DFT results

With vdW-DF3-opt1, we obtain for K2AlH5 [P4/mmm] a heat of formation of -0.33 eV/atom.
With MACE-MPA-0+D3(BJ) (machine-learned potential), we obtain for Cu4Sn2Se3STe2 [P1] a heat of formation of -0.22 eV/atom.
Calculations on Nb3VC2N2 [Pmm2] with r²SCAN+SOC (remark: doubtful: it includes the strain energy of another functional's geometry) yield a heat of formation of -0.90 eV/atom.
With r2SCAN meta-GGA, we obtain for PdSi2 [No. 58] a heat of formation of -0.18 eV/atom.
Calculations on In3GaSe3S [No. 160] with r²SCAN+D4 (remark: doubtful: it includes the strain energy of another functional's geometry) yield a heat of formation of -0.67 eV/atom.
Calculations on lanthanum arsenate [No. 141] with r²SCAN+D4 (remark: doubtful: it includes the strain energy of another functional's geometry) yield a heat of formation of -2.64 eV/atom. As measured, LaAsO4 (P21/c) has a formation enthalpy of -1556.9 kJ/mol (298 K).
With r2SCAN meta-GGA, we obtain for Li3Ag3In2Al4Se12 [I-4] a heat of formation of -0.94 eV/atom.
With r²SCAN+D3(BJ), we obtain for ScGeTe3 [P-31m] a heat of formation of -0.78 eV/atom.
With r²SCAN+SOC, we obtain for LaPt2Si [No. 166] a heat of formation of -1.09 eV/atom.
With GGA-PBEsol, we obtain for YGa2Ge2 [No. 139] a heat of formation of -0.28 eV/atom.
Calculations on Sc2InY3N6 [No. 164] with PET-OMAD-S+D3(BJ) (machine-learned potential) yield a heat of formation of -1.71 eV/atom.
With GGA-PBEsol, we obtain for Na2ZnSnTe4 [No. 82] a heat of formation of -0.47 eV/atom.
With r2SCAN meta-GGA, we obtain for InAl4P5 [No. 160] a heat of formation of -0.65 eV/atom.
Calculations on In6P3As2Sb [No. 115] with GGA-PBEsol yield a heat of formation of -0.16 eV/atom.
Calculations on Cd2TiSe2S2 [No. 42] with HSE06 hybrid DFT yield a heat of formation of -0.92 eV/atom.
With PET-OMat-S (machine-learned potential), we obtain for K3Rh3Te5Se [No. 8] a heat of formation of -0.62 eV/atom.
Calculations on Cu2CdGeTe4 [No. 121] with MS0 yield a heat of formation of -0.18 eV/atom.
Calculations on Cs2KMoBr4F2 [No. 139] with GGA-PBEsol yield a heat of formation of -1.81 eV/atom.
Calculations on ScMnRhPt [F-43m] with GGA-PBEsol yield a heat of formation of -0.65 eV/atom.
Calculations on CuHg2GaSe4 [No. 82] with SevenNet-l3i5 (machine-learned potential) yield a heat of formation of -0.35 eV/atom.
With optB86b-vdW, we obtain for AlSnCu [No. 46] a heat of formation of -0.03 eV/atom.
With r²SCAN+rVV10, we obtain for TiCo2In [Fm-3m] (remark: doubtful) a heat of formation of -0.27 eV/atom.
With PET-MAD-S 1.6 (machine-learned potential), we obtain for La4Te2Se2H3F [Cm] a heat of formation of -2.00 eV/atom.
Calculations on Ag2ZnF4 [No. 82] with HSE06 hybrid DFT yield a heat of formation of -1.61 eV/atom.
Calculations on TiMnCoSn [No. 216] with PET-OMat-S (machine-learned potential) yield a heat of formation of -0.27 eV/atom.
With HSE06 hybrid DFT, we obtain for FeB-type zirconium monogermanide (remark: doubtful: it includes the strain energy of another functional's geometry) a heat of formation of -0.92 eV/atom.
Calculations on Zr2AgCu [No. 99] with TM (remark: doubtful: the cell isn't fully relaxed) yield a heat of formation of -0.10 eV/atom.
With MACE-MPA-0 (machine-learned potential), we obtain for ZrNi2Sb [No. 194] a heat of formation of -0.55 eV/atom.
With HSE06 hybrid DFT, we obtain for Cd2HgBeS4 [No. 25] a heat of formation of -0.69 eV/atom.
Calculations on In2GaTe2Se [P-3m1] with SevenNet-0 (machine-learned potential) yield a heat of formation of -0.32 eV/atom.
Calculations on TaRuFe4 [No. 216] with WC (remark: doubtful: it includes the strain energy of another functional's geometry) yield a heat of formation of -0.07 eV/atom.
With r2SCAN meta-GGA, we obtain for MgZn3Te4 [No. 156] a heat of formation of -0.67 eV/atom.